Simulation summary

r2SCAN on r2SCAN+rVV10 geometries predicts that a Sn atom (in Cl2Sn; bonded to 2 Cl, and to Si of the surface) of reacted SnCl4 (split into Cl2Sn (on Ni and Si) and 2 × Cl (on Si)) on clean NiSi(010) (Pnma setting, b the shortest axis) (coverage 0.89 per nm²) (remark: the thin slab distorts; the surface is metastable, as it has a lower form; other products may be lower) has a Bader charge of Sn (ground state) of 0.95 e, a Bader charge of Sn (with the core hole, counting its charge) of 0.91 e and an adsorbate's gain of Bader electrons with the core hole (which overstates the charge transfer) of 0.94.

r2SCAN (VASP) predicts that Sn on B's site at the coherent twin boundary on (111) in BAs (F-43m) (a rotation twin, charge +1) has a Bader charge of Sn (on the site nearest the fault plane) of 0.7 e, a shortest Sn-As distance (on the site nearest the fault plane) of 2.435 Å, a displacement of Sn off its site (on the site nearest the fault plane) of 0.02 Å, a Bader charge of Sn (far from the fault) of 0.7 e, a shortest Sn-As distance (far from the fault) of 2.432 Å and a displacement of Sn off its site (far from the fault) of 0.01 Å.

DFT (r2SCAN) gives substitutional Sn solute on the N site at the (0001) deformation fault (I2) in InN (No. 186) (charge -1) a Bader charge of Sn (on the site nearest the fault plane) of -0.53 e, a distance from Sn to its nearest atom (on the site nearest the fault plane) of 2.583 Å, a Bader charge of Sn (far from the fault) of -0.58 e and a distance from Sn to its nearest atom (far from the fault) of 2.584 Å.

DFT (r2SCAN) gives Sn on the In site complexed with a missing Zn atom in InGaZnO4 (No. 10) (Ga and Zn ordered in rows, charge -1, on the In site with 6 O at 2.17 to 2.23 Å, atom: Sn with 6 O at 2.02 to 2.16 Å, part of the defect) a Bader charge of Sn (ground state) of 2.48 e.

DFT (r2SCAN) predicts that S on the O site in tetragonal rutile SnO2 (charge 0) has a Bader charge of Sn (mean over 3 atoms 2.3 Å from the defect's centre) of 2.45 e, a Bader charge of O (mean over 5 atoms 2.8 Å from the defect's centre) of -1.28 e, a Bader charge of O (mean over 3 atoms 3.1 Å from the defect's centre) of -1.29 e, a Bader charge of O (mean over 2 atoms 3.2 Å from the defect's centre) of -1.29 e, a Bader charge of O (mean over 2 atoms 3.3 Å from the defect's centre) of -1.29 e and a Bader charge of O (one atom 4.2 Å from the defect's centre) of -1.28 e.

DFT (r2SCAN) gives substitutional Sn on the N site at the (10-10) IDB* in GaN (No. 186) (charge -1) a Bader charge of Sn (on the site nearest the fault plane) of -0.68 e, a distance from Sn to its nearest atom (on the site nearest the fault plane) of 2.319 Å, a Bader charge of Sn (far from the fault) of -0.58 e and a distance from Sn to its nearest atom (far from the fault) of 2.329 Å.

DFT (r2SCAN) gives Sn on N's site at the I1 stacking fault on (0001) in AlN (P63mc) (charge -1) a Bader charge of Sn (on the site nearest the fault plane) of -2.68 e, a distance from Sn to its nearest atom (on the site nearest the fault plane) of 2.327 Å, a Bader charge of Sn (far from the fault) of -2.70 e and a distance from Sn to its nearest atom (far from the fault) of 2.323 Å.

r2SCAN+rVV10 gives one Sn atom on free-standing pristine graphene (where it lands) a Bader charge of Sn of 0.09 e, a Hirshfeld moment of Sn of 1.65 μB, a net spin moment of 2 μB and a shortest Sn-C distance of 2.79 Å.

DFT (r2SCAN) predicts that Sn interstitial in a-W2C (relaxed from the largest voids, mean over sites) (remark: a learned potential made the glass) has a Bader charge of Sn (at the easiest hop's saddle) of 0.24 e, a Bader volume of Sn (at the easiest hop's saddle) of 17.2 Å³, a magnetic moment of Sn (at the easiest hop's saddle) of 0.0 μB and a distance from Sn to its nearest atom (at the easiest hop's saddle) of 2.30 Å.

DFT (r2SCAN) predicts that Sn on the Ge site complexed with a missing Si atom in zinc-blende SiGe (an ordered alloy, charge -2, atom: Sn with 3 Si at 2.74 Å and 3 Ge at 2.92 to 2.93 Å, part of the defect) (remark: leaves out electrons in basins with no nucleus) has a Bader charge of Sn (ground state) of 0.56 e.

DFT (r2SCAN) gives Sn interstitial in a-TaC (relaxed from the largest voids, mean over sites) (remark: a learned potential made the glass) a Bader charge of Sn (at the easiest hop's saddle) of 0.31 e, a Bader volume of Sn (at the easiest hop's saddle) of 18.9 Å³, a magnetic moment of Sn (at the easiest hop's saddle) of 0.0 μB and a distance from Sn to its nearest atom (at the easiest hop's saddle) of 2.24 Å.

DFT (r2SCAN) predicts that tin in place of an tantalum atom in amorphous Ta50Si20N30 (mean over sites) (remark: a learned potential made the glass) has a Bader charge of Sn of 0.42 e, a Bader volume of Sn of 18.1 Å³, a magnetic moment of Sn of 0.0 μB and a distance from Sn to its nearest atom of 2.28 Å.

DFT (r2SCAN) predicts that a substitutional Si impurity complexed with a substitutional Sn impurity in diamond-cubic Ge (No. 227) (at the measured lattice, charge 0, atom: Sn with 1 Si at 2.55 Å and 3 Ge at 2.58 Å, part of the defect) has a Bader charge of Sn (ground state) of 0.28 e.

r2SCAN on r2SCAN+rVV10 geometries predicts that a Sn atom (in C4H13N2OSn; bonded to O and 2 N, and to O of the surface) of the adsorbed product of the step O-Sn(NMe2)3* + H2O → O-Sn(NMe2)2(OH)* + HNMe2 (earlier: Sn(NMe2)4 binds at O-H and loses NMe2 as HNMe2) on (101) surface of α-cristobalite SiO2 with a single-silanol density of 4.9 nm⁻² (coverage 0.61 per nm²) (remark: the product may have lower forms) has a Bader charge of Sn (ground state) of 2.24 e, a Bader charge of Sn (with the core hole, counting its charge) of 2.48 e and an adsorbate's gain of Bader electrons with the core hole (which overstates the charge transfer) of 0.18.

r2SCAN on r2SCAN+rVV10 geometries predicts that a Sn atom (in C6H18N3Sn; bonded to 3 N, and to Ru of the surface) of reacted Sn(NMe2)4 (split into C6H18N3Sn (on Ru) and C2H6N (on Ru)) on clean Ru(0001) (coverage 0.99 per nm²) (remark: other products may be lower) has a Bader charge of Sn (ground state) of 1.44 e, a Bader charge of Sn (with the core hole, counting its charge) of 1.50 e and an adsorbate's gain of Bader electrons with the core hole (which overstates the charge transfer) of 0.87.

DFT (r2SCAN) gives an additional Sn atom in F-doped silica glass (SiOF) with 7% F (charge +2, mean over cells' lowest sites) (remark: the glass is a bond-switching model) a Bader charge of Sn of 1.60 e and a net spin moment of 0 μB.

DFT (r2SCAN) gives Sn on the Hf site in HfSiO4 (No. 141) (charge -2, atom: Sn with 8 O at 2.31 to 2.51 Å, part of the defect) a Bader charge of Sn (ground state) of 1.61 e.

DFT (r2SCAN) predicts that an extra Sn atom in hydrogenated amorphous silicon nitride (SiN:H) with 20% H (charge +3, mean over cells' lowest sites) (remark: the glass is a bond-switching model; charge or spin leaves the guest in some cells; the guest binds to a flaw of the glass in some cells) has a Bader charge of Sn of 1.45 e and a net spin moment of 1 μB.

r2SCAN+rVV10 predicts that one Sn atom on free-standing pristine monolayer 1T-HfS2 (where it lands) has a Bader charge of Sn of 1.11 e, a shortest Sn-S distance of 2.60 Å and a shortest Sn-Hf distance of 3.40 Å.

r2SCAN (VASP) gives Sn substituting for P at the (110) antiphase boundary in GaP (No. 216) (after sliding sideways from the ideal structure, charge -1) a Bader charge of Sn (on the site nearest the fault plane) of 0.1 e, a shortest Sn-P distance (on the site nearest the fault plane) of 2.493 Å, a displacement of Sn off its site (on the site nearest the fault plane) of 0.05 Å, a Bader charge of Sn (far from the fault) of -0.1 e, a shortest Sn-Ga distance (far from the fault) of 2.499 Å and a displacement of Sn off its site (far from the fault) of 0.01 Å.